First-principles data

crystal & space group & system & method & remark & result \\
\hline
corundum-type Mg4Ta2O9 & P-3c1, #165 & V_Mg center, Wyckoff 4d, x = 1/3, y = 2/3, z = 0.02, chemical potentials most favourable to this defect & r2SCAN with HSE06 band edges & - & formation energy with Fermi level in mid gap 1.45 eV \\
Ru2HfSi & Fm-3m, #225 & C_Si center & r2SCAN with HSE06 band edges & further charges may be stable & transition level above valence band (0/-2) 0.38 eV; transition level below conduction band (0/-2) 0.46 eV \\
Lu(SeO3)F & P2_1/m, #11 & V_F center & r2SCAN with HSE06 band edges & further charges may be stable & unpaired electrons (charge +1) 0.00; unpaired electrons (charge 0) 1 \\
Ba2GeO4(010) slab & P2_1/c, #14 & terminated by a half-occupied layer of Ba2O2, with Ba, 2 O, GeO, GeO, 2 O, Ba and Ba2O2 beneath & r²SCAN & - & tensile surface stress averaged over directions 0.7 N/m \\